DFT results

crystal; space group; method; B0 [GPa]
orthoferrite EuFeO3; Pnma; r2SCAN+U; 183